rhombohedral LaFeO3 (R-3c) was studied in DFT (PBE) (remark: doubtful), where its mean electron mass equals 1.64 m_e.

WGeO4 (No. 52) ((010) biaxial strain, ε = -1%) was studied in r2SCAN meta-GGA, where its mean electron mass equals 1.46 m_e.

lead nickel tungstate (No. 225) (uniaxial strain ∥ [001]: +2%, transverse dimensions constant) was studied in r2SCAN meta-GGA (remark: doubtful), where its mean electron mass equals 2.07 m_e.

ordered Sn0.75Ge0.25O2 (No. 12) ((001) biaxial strain, ε = -1.5%) was studied in DFT (PBEsol), where its mean electron mass equals 0.20 m_e.

Within r2SCAN meta-GGA, AuCu7O4 (No. 10) is found to have a mean electron mass of 1.20 m_e.

ordered In0.8Al0.2P (No. 8) (-1.5% uniaxial strain parallel to [010]) was studied in DFT (PBEsol), where its mean electron mass equals 0.08 m_e.

Sc2GeSb2Se7 (No. 164) was studied in vdW-DF-C09, where its mean electron mass equals 0.31 m_e.

antimony selenide (No. 62) (+3% uniaxial strain parallel to [010]) was studied in PBE+D3(BJ) (remark: doubtful), where its mean electron mass equals 0.26 m_e. Experiment gives unstrained Sb2Se3 (Pnma) an electron mass of 2.2 m_e.